Simulation summary

1. HgZn₂S₃ (space group P1): LDA me* 0.17 m_0
2. Al₂Ga₅Sb₇ (space group P1), Pb_Ga center (site 1 of 3), 1 of 10 replaced: PBEsol ΔE_sub 1.12 eV
3. PdMnTe₂ (space group R3m): r2SCAN electronic density of states near the Fermi level (within about 0.2 eV) 0.441 states/eV per atom, average Fermi velocity 4.913 10⁵ m/s, spin polarisation near the Fermi level 24.44 %, maximum site-projected spin moment 4.104 μ_B
4. Y₈C₂BiSb₃ (space group Amm2): PBEsol electronic density of states near the Fermi level (within about 0.4 eV) 0.695 states/eV per atom, excess enthalpy over a mechanical mixture of I4/mmm Y₄CSb₂ and I4/mmm Y₄CBi₂ 1.256 meV per atom